Calculations on InAl2As2Sb (space group Cm) with PBEsol yield a density of 4.610 g/cm³, a mean distance to the nearest neighbour of 2.525 Å and a mean distance from In to its 4 nearest neighbours of 2.704 Å.
Calculations on orthorhombic In2PBr (space group Pmn2_1) with PET-OMat-S+D3(BJ) (machine-learned potential) (remark: without LO-TO splitting) yield a highest zone-center phonon of 276 cm-1.
With PBE, we obtain for the (100) surface of HfGeO4 (space group I-4m2) (5.8 Å film) an electron affinity of 3.98 eV.
Calculations on the (100) surface of ZrGa3 (space group I4/mmm) (3.9 Å film) with PBE (remark: doubtful) yield a density of states within about 0.2 eV of the Fermi level of 0.647 states/eV per atom.
Calculations on cubic In3SrLiP4 (space group P-43m) with PET-OMat-S (machine-learned potential) yield a volume of 27.0 Å³/atom.
Calculations on orthorhombic NiCoSi4 (space group Pmmn) with PBEsol yield a lattice constant a of 3.765 Å, a lattice constant b of 5.340 Å, a lattice constant c of 7.541 Å, a density of 5.038 g/cm³, a mean distance to the nearest neighbour of 2.290 Å and a shortest distance between two atoms of 2.275 Å.
Calculations on orthorhombic Ni2CoFe (space group Pmm2) with r²SCAN yield a density of states within about 0.2 eV of the Fermi level of 0.896 states/eV per atom, a mean Fermi velocity of 2.968 10⁵ m/s, a spin polarisation near the Fermi level of -68.33 % and a largest spin moment on one atom of 2.951 μB.
Calculations on orthorhombic MoWGeSi3 (space group Amm2) with PBEsol yield a shear modulus (Hill average) of 184.1 GPa and a Young's modulus (Hill average) of 430.0 GPa.
Calculations on the (11-20) surface of SrCaSTe (space group R3m) (8.8 Å film) with PBE yield an electron affinity of 2.37 eV.
With PBE, we obtain for an orthorhombic V2Ti2HfN5(001) slab (space group Immm) (22.4 Å film) a density of states within about 0.2 eV of the Fermi level of 0.620 states/eV per atom.
In experiments on Ag (Fm-3m), the mean surface energy is 1.14 J/m². With PET-MAD-S 1.6 (machine-learned potential), we obtain for the (001) surface of Ag (space group Fm-3m) (8.1 Å film) a surface energy of 1.04 J/m2.
Calculations on monoclinic SnZr2TiS8 (space group C2/m) with PBEsol yield a mean distance from Sn to its 6 nearest neighbours of 2.579 Å and a mean distance from Zr to its 6 nearest neighbours of 2.550 Å.
Calculations on trigonal Tl2CO (space group P3m1) with LDA yield a theoretical band gap of 0.00 eV.
Calculations on an orthorhombic CdMg2O3(010) slab (space group Immm) (8.9 Å film) with PBEsol yield a mean distance to the nearest neighbour of 2.141 Å, a distance between the film's outermost nuclei of 6.886 Å and a shortest distance between two atoms of 2.087 Å.
Calculations on monoclinic ordered Ta0.5Nb0.5C (space group C2/m) with PET-OMat-S (machine-learned potential) yield a shear modulus (Hill average) of 173.2 GPa, a Young's modulus (Hill average) of 435.1 GPa, a Poisson's ratio (Hill average) of 0.256, a longitudinal speed of sound in a polycrystal of 6.960 km/s, a transverse speed of sound in a polycrystal of 3.985 km/s and an elastic Debye temperature of 586.7 K.
Calculations on AlBN2 (space group P-4m2) with PBEsol+D3(BJ) (remark: doubtful: it includes the strain energy of another functional's geometry) yield an energy of mixing from BN and AlN in the F-43m structure of 334.2 meV/atom.